[RPBE] AlN (P63mc), ordered substitutional alloy with Si occupying 1/8 of the N sites, wurtzite structure, neutral Al8N7Si cell of symmetry P3m1, in tension along [0001], other stresses relaxed (remark: not checked against measurements; earlier instabilities weren't tested): ideal tensile strength (first maximum of the true stress) = 21.1 GPa, engineering strain corresponding to the ideal tensile strength = 10 %, ideal tensile strength change (σ_alloy − σ_host)/σ_host = -40.5 %